1. Σ9 (114)[1-10] symmetric tilt grain boundary in fluorite CoSi2: r²SCAN minimum Co–Co separation 2.43 Å, shortest Co–Si interatomic distance 2.16 Å, minimum Si–Si separation 2.32 Å
2. hydroxylated monoclinic HfO2(-111), with 2.3 terminal OH, 2.3 bridging OH and 2.3 H2O per nm², reaction O-H* + SiMe3(NMe2) → O-SiMe3* + HNMe2 (first ligand exchange), lateral cell size 1.31 nm²: rev-vdW-DF2//r2SCAN+rVV10 (remark: r2SCAN+rVV10 missed its lab check on barriers; a higher saddle may lie on the way; a lower path may exist; the by-product is still bonded) back-reaction barrier from the surface-bound products 0.06 eV
3. gaseous WHCl3: PBE0-D3(BJ) interatomic distance between the central tungsten atom and the hydrogen atom of the ligand 1.664 Å, interatomic distance between the central tungsten atom and the chlorine atom of the ligand 2.232 Å, IAO charge on the central W 0.99 e, atoms-in-molecules (AIM) charge of the central W atom 1.83 e
4. nickel monoaluminide (space group No. 221), vacancy-mediated Ga diffusion, substituting for Al, as a complex with a vacant Al site: optB86b-vdW on r2SCAN geometries (remark: not checked against measurements; an upper bound; activation energies built on it missed their lab check) E$_m$ (3D) 1.80 eV, energy of the highest solute–vacancy exchange transition state above the lowest-energy solute–vacancy pair 1.46 eV